Simulation summary

MgZnTe2 [No. 122] | PBEsol | calculated E_gap: 1.77 eV
Zr3W3Ge2Si [No. 189] | HSE06 | lowest Γ-point phonon frequency excluding acoustic modes (imaginary reported as negative): 97.18 cm⁻¹
BaLuAgSe3 [No. 63] | PBEsol | B_0: 51 GPa
CaMgK2I6 [No. 6] | rVV10 | ΔH_f: -1.69 eV per atom
orthorhombic Ag3Sn, +0.75% uniaxial strain along [010] | r2SCAN | lowest Γ-point phonon frequency excluding acoustic modes (imaginary reported as negative): 61.60 cm⁻¹
CaMg2ZnBi2N6 [No. 1] | vdW-DF3-opt1 | volume: 15.1 A^3/atom
FeRu3Al4 [No. 123], on the lattice of FeNi3Al4 | SevenNet-0 (machine-learned potential) (remark: without LO-TO splitting) | highest-frequency Γ mode without LO–TO splitting: 382 cm⁻¹
4H-SiC [P63mc], -1% biaxial strain in the (11-20) plane | HSE06 | calculated smallest direct gap: 4.408 eV [measured: unstrained SiC (3C, F-43m): smallest direct gap 6.0 eV (298 K)]